formula & system & functional & remark & result \\
\hline
clean AlN(10-10) & surface N atom (bonded to 3 Al, and to Ta of the adsorbate; 0.1 Å above the adsorbate-free surface's top heavy atom; one of 2 alike) beside intact adsorbed TaCl5, adsorbate coverage of 1.08 per nm² & HSE06 ΔSCF on r2SCAN+rVV10 geometries & its lab check passed, but had no case like this; partly dissociated, with a bond stretched by over 18%; at best metastable, as a reacted form is lower & N 1s BE (vs. E_vac of the adsorbate-free surface, one-point calibration to experiment) 401.76 eV; ΔBE(N 1s) vs. the substrate peak 0.64 eV \\
(101) surface of α-cristobalite SiO2 with NH2 at a coverage of 4.9 nm⁻² & surface N atom (bonded to H, and to C of the adsorbate; 2.0 Å above the adsorbate-free surface's top heavy atom) beside reacted CO (turned into CH2NO (with NH2 from the slab, on Si)), adsorbate coverage of 0.61 per nm² & PBEsol ΔSCF on r2SCAN+rVV10 geometries & its lab check passed, but had no case like this; one of several forms of this termination; the surface is metastable, as it has a lower form; other products may be lower; less sure, as electrons probably drifted into a level that the hole pulls down & N 1s BE (vs. E_vac of the adsorbate-free surface, one-point calibration to experiment) 402.99 eV \\
bare W(110) slab & N atom (bonded to 2 C and Ti) of intact adsorbed Ti(NMe2)4, adsorbate coverage of 0.88 per nm² & RPBE ΔSCF on r2SCAN+rVV10 geometries & its lab check passed, but had no case like this; at best metastable, as a reacted form is lower; the hole is probably overscreened in this small cell; a charge-transfer final state, so the main line may lie higher & N 1s BE (vs. EF, one-point calibration to experiment) 397.91 eV \\
bare (10-10) β-Si3N4 & surface N atom (bonded to 3 Si; 2.0 Å below the adsorbate-free surface's top heavy atom; N-Si 1.75 to 1.77 Å) beside intact adsorbed aniline, adsorbate coverage of 0.76 per nm² & HSE06 ΔSCF on r2SCAN+rVV10 geometries & its lab check passed, but had no case like this; at best metastable, as a reacted form is lower; a bond of the surface opens & N 1s BE (vs. E_vac of the adsorbate-free surface, one-point calibration to experiment) 403.42 eV; ΔBE(N 1s) vs. the substrate peak -0.16 eV \\
bare Ru(0001) slab & N atom (bonded to 2 C and Mo, and to Ru of the surface) of intact adsorbed Mo(NtBu)2(NMe2)2, adsorbate coverage of 0.63 per nm² & PBEsol ΔSCF on r2SCAN+rVV10 geometries & its lab check passed, but had no case like this; partly dissociated, with a bond stretched by over 18% & N 1s BE (vs. EF, one-point calibration to experiment) 398.11 eV \\
hydroxylated m-ZrO2(-111) at a bridging OH coverage of 4.5 nm⁻² & N atom (in C6H16HfN2; bonded to 2 C and Hf; accepting an H bond from O) of the adsorbed product of the step O-H* + O-Hf(NEtMe)3* → (O)2Hf(NEtMe)2* + HNEtMe (earlier: Hf(NEtMe)4 binds at O-H and loses NEtMe as HNEtMe), adsorbate coverage of 0.75 per nm² & HSE06 ΔSCF on r2SCAN+rVV10 geometries & its lab check passed, but had no case like this; the product may have lower forms & N 1s BE (vs. E_vac of the adsorbate-free surface, one-point calibration to experiment) 402.24 eV \\
aminated monoclinic HfO2(001) (bridging NH2: 3.8 nm⁻², bridging OH: 3.8 nm⁻²) & N atom (bonded to 2 H and N; accepting an H bond from N, donating an H bond to O) of intact adsorbed N2H4, adsorbate coverage of 0.95 per nm² & PBEsol ΔSCF on r2SCAN+rVV10 geometries & its lab check passed, but had no case like this; the surface is metastable, as it has a lower form & N 1s BE (vs. E_vac of the adsorbate-free surface, one-point calibration to experiment) 404.96 eV \\
nitrided SiO2 layer on (11-20)-oriented 4H-SiC & N atom (bonded to 3 Si at 1.75 to 1.77 Å; 5.1 Å from the defect's centre; 0.9 Å into the 4H-SiC from the interface) at interstitial H (charge -1; 3.5 Å into the amorphous SiO2 from the interface) in a stack & r2SCAN ΔSCF on HSE06 geometries & atoms' shifts narrowly missed their lab check; one small model of the interface & N 1s BE (vs. 4H-SiC VBM, calibrated to one measured line) 396.00 eV \\